Simulation summary

compound	space group	case	theory	remark	result	expt.
Li3SbS4	P-43m, No. 215	(001) plane strained biaxially by +0.5%	PBEsol	-	V/N 21.3 A^3/atom	-
Ba2Cu3Se5	Cmmm, No. 65	-	MACE-MPA-0 (machine-learned potential)	-	E_f -0.82 eV per atom	-
VWRhAg	Pmmm, No. 47	-	r²SCAN	-	B0 236 GPa	-
3R-MoSe2	R3m, No. 160	-	r2SCAN+D3(BJ)	-	lattice parameter a 3.304 angstrom; c lattice constant 19.48 angstrom; mass density 6.869 g/cc; avg. NN distance rNN 2.525 angstrom	a = 3.292, c = 19.392 Å (3R); MoSe2 (2H, P63/mmc): density = 6.9 g/cm³
SrYSi	I4/mmm	-	HSE06	-	softest optical mode frequency at q = 0 (negative if unstable) 42.36 cm-1	-
K3Na6As2P	Immm, No. 71	(010) biaxial strain, ε∥ = +3%, ε⊥ = 0	PET-OMat-S (machine-learned potential)	-	strain energy 6.020 meV atom⁻¹; average of the two in-plane principal stresses (tension taken as positive) 1.193 GPa	-
AgCuCdSiS4	I-4, No. 82	-	PBEsol	doubtful	mean high-frequency relative permittivity 7.637; direction-averaged lattice contribution to the thermal conductivity at 300 K 1.865 W/mK; in-plane (⊥ c) lattice thermal conductivity at 300 K 2.015 W/mK; lattice thermal conductivity in the c direction at 300 K 1.564 W/mK; average κL at 300 K (isotopically pure) 1.874 W/mK; isotropically averaged refractive index n(λ → ∞) 2.764	-
MgCuAgSiSe4	I-4	-	PBEsol	-	V/N 23.0 A^3/atom	-